First-principles data

According to r²SCAN+rVV10, (Zn, Hf) co-doped layered hexagonal AlN with 8.33% Zn and 8.33% Hf on the cation sites, layers held flat (εxx = εyy = -2% referred to the wurtzite phase's (0001) plane, one SQS realization, Al40Zn4Hf4N48) has an average effective coordination number of N of 3.2 and a mean N bond length of 1.805 Å.
According to rev-vdW-DF2, the reaction Ru(CH2CHCHCH2)(PhEt)* → Ru(CH2CHCHCH)(PhEt)* + H* on Ru(0001) precovered with 7.5 CO per nm² (1.59 nm² cell, PhEt: ethylbenzene) has a breaking C-H bond distance at the TS of 1.57 Å, an abs(ν_imag) at the TS, rigid slab of 739 cm^-1, a net Bader charge of the adsorbate at the transition state of 0.01 e and an E_ZPE(TS) − E_ZPE(IS) of -0.23 eV.
According to rev-vdW-DF2, SiH3 adsorbed on Si-terminated NbSi2(10-12) precovered with 7.8 CH3O per nm² (1.53 nm² cell) (remark: the surface itself rearranges; the layer rearranges into a higher form than its reference, and a lower one may exist) has a Bader net charge Q_ads of -0.46 e, a ΔΦ_ads of 0.07 eV and a highest harmonic wavenumber of the adsorbate of 2078 cm^-1.
At the r2SCAN level, vanadium (V, which isn't a vacancy) on Ta's site in ferroelectric LiTaO3 in R3c shows a Q_Bader(V), q = -3 of 1.71 e.
At the r²SCAN + transition-state theory with a kT/h prefactor level, a near-interface V_N in a pseudomorphic Al0.5Ga0.5N/GaN(0001) heterostructure (1.0 Å into the Al0.5Ga0.5N from interface 1, the Ga face, (0001), of GaN against Al0.5Ga0.5N, total charge +2, reaction: H in the N vacancy → the vacancy + H on a nearby anion) (remark: one path at one site in one model; the products have a lower arrangement; not checked against measurements) shows a zero-point-corrected log10 of the reverse reaction rate in s⁻¹ at 125 °C of 5.9 and a zero-point-corrected log10 of the reverse reaction rate in s⁻¹ at 400 °C of 9.0.
At the HSE06 level, an N vacancy with added H near the interface of Si3N4 on Si(001) (3.7 Å into the amorphous Si3N4 from interface 1) (remark: one site in one model; the passivant doesn't stay bonded at the defect; its depth differs with its charge) shows a net spin moment, q = +2 of 0.00 Bohr magnetons, a shortest bond length of the H atom, to N, charge state +2 of 1.023 Å and an intrinsic atomic orbital (IAO) partial charge of H in charge state +2 of 0.33 e.
At the HSE06 (partly with r²SCAN force constants) + T-matrix and Boltzmann transport level, Cu(i) in zinc-blende InP in F-43m (charge state +1, free-carrier scattering neglected, defect concentration 1 × 10²⁰ cm⁻³) (remark: the same calculation in r2SCAN missed its lab check on dopants that give free carriers; the defect's scattering is probably a little low; rough, as it relaxed to another structure than r2SCAN's; that move may be an artifact of one k-point) shows a κL at 200 K of 40.1 W m-1 K-1, a κL at 400 K of 21.7 W m-1 K-1 and a κL at 600 K of 14.9 W m-1 K-1.
According to PBEsol (partly with r²SCAN force constants) + T-matrix and Boltzmann transport, Zn(i) in rock-salt MgO (charge state 0, 1×10²⁰ defects per cm³) (remark: the same calculation in r2SCAN missed its lab check) has a phonon thermal conductivity degradation (T = 300 K) of 45 % and a Δ(1/κ) at room temperature of 15 m K/kW.